Calculated properties

According to r2SCAN, Nb6MoRu [Pm-3] has an average atomic basin volume of niobium from Bader analysis of 16.0 Å^3, an average atomic basin volume of molybdenum from Bader analysis of 20.6 Å^3 and an average atomic basin volume of ruthenium from Bader analysis of 21.9 Å^3. According to r²SCAN+rVV10, C$_{12}$H$_{12}$Cl$_{6}$Cu$_{2}$Zr [P2$_{1}$/m] has an average atomic basin volume of zirconium from Bader analysis of 11.7 Å^3, an average atomic basin volume of copper from Bader analysis of 12.7 Å^3, an average atomic basin volume of carbon from Bader analysis of 11.1 Å^3, an average atomic basin volume of hydrogen from Bader analysis of 6.5 Å^3 and an average atomic basin volume of chlorine from Bader analysis of 29.2 Å^3. According to r²SCAN+U, YFe$_{2}$CmO$_{6}$ [Pmc2$_{1}$] has an average atomic basin volume of yttrium from Bader analysis of 12.2 Å^3, an average atomic basin volume of iron from Bader analysis of 7.4 Å^3, an average Bader volume of Cm of 16.2 Å^3 and an average atomic basin volume of oxygen from Bader analysis of 12.1 Å^3. At the r2SCAN level, Sr$_{2}$YbTaO$_{6}$ [P2$_{1}$/c] shows an average atomic basin volume of strontium from Bader analysis of 16.4 Å^3, an average atomic basin volume of ytterbium from Bader analysis of 11.8 Å^3, an average atomic basin volume of tantalum from Bader analysis of 8.9 Å^3 and an average atomic basin volume of oxygen from Bader analysis of 14.1 Å^3.